Calculated properties

GaMnV (space group I4mm, tetragonal)
functional: DFT (PBEsol)
bulk modulus B0: 200 GPa

IrY₃O (space group Cmcm, orthorhombic)
functional: SevenNet-l3i5 (machine-learned potential)
bulk modulus B0: 104 GPa

copper(II) hexafluorosilicate (CuSiF₆) (space group P1̄, triclinic)
functional: DFT (PBEsol)
bulk modulus B0: 36 GPa

Ni2AuSn (space group I4/mmm)
functional: DFT (PBEsol)
bulk modulus B0: 172 GPa

Sn₂Zn₂Cu₄SeS₃Te₄ (space group Cm, monoclinic)
functional: PET-MAD-S 1.6 (machine-learned potential)
bulk modulus B0: 58 GPa

Li4Sr4AsP3 (space group Pm)
functional: PET-OMAD-S (machine-learned potential)
bulk modulus B0: 42 GPa

IrMn₂Hf₃ (space group P4/mmm, tetragonal)
functional: DFT (PBEsol)
bulk modulus B0: 191 GPa

Cr₂Hf₃N₅ (space group I4/mmm, tetragonal)
functional: SevenNet-l3i5 (machine-learned potential)
bulk modulus B0: 251 GPa

Zn₂RbBO₃Cl₂ (space group R32, rhombohedral)
functional: DFT (PBEsol)
bulk modulus B0: 33 GPa

Au₈NbTi (space group P4/m, tetragonal)
functional: DFT (r2SCAN)
bulk modulus B0: 163 GPa

CuRh₃ (space group R3̄m, rhombohedral)
functional: DFT (PBEsol)
bulk modulus B0: 257 GPa

RbKCu2H4 (space group F-43m)
functional: AM05
remark: doubtful: the cell's symmetry or starting geometry may have kept it from a lower structure
bulk modulus B0: 38 GPa

SnAg₂BaS₃Se (space group P1, triclinic)
functional: MACE-MPA-0 (machine-learned potential)
bulk modulus B0: 31 GPa

CdLi₂SiSe₄ (space group I4̄2m, tetragonal)
functional: DFT-LDA
bulk modulus B0: 43 GPa

PtPdTi₁₀ (space group C2/m, monoclinic)
functional: PET-OMAD-S (machine-learned potential)
bulk modulus B0: 118 GPa

HfNi4 (space group I4/m)
functional: SevenNet-l3i5 (machine-learned potential)
bulk modulus B0: 185 GPa

CsKNaP (space group P-3m1)
functional: DFT (PBEsol)
bulk modulus B0: 10 GPa

Ru₃CoNi₂Si₄ (space group P2/m, monoclinic)
functional: MACE-MPA-0 (machine-learned potential)
bulk modulus B0: 222 GPa

Ir₃ZrMg₂ (space group Cmmm, orthorhombic)
functional: PET-OMAD-S (machine-learned potential)
bulk modulus B0: 170 GPa

Bi₂SnCdCu₂ (space group P4̄m2, tetragonal)
functional: MACE-MPA-0 (machine-learned potential)
bulk modulus B0: 53 GPa

InAu₂ (space group Cmc2₁, orthorhombic)
functional: PET-OMAD-S (machine-learned potential)
bulk modulus B0: 104 GPa

CoHf₂Si₂ (space group C2/m, monoclinic)
functional: DFT (PBEsol)
bulk modulus B0: 180 GPa

TaSr₂RbO₅ (space group Immm, orthorhombic)
functional: SevenNet-0 (machine-learned potential)
bulk modulus B0: 90 GPa

CuNaC₂ (space group P4/mmm, tetragonal)
functional: DFT (PBEsol)
bulk modulus B0: 46 GPa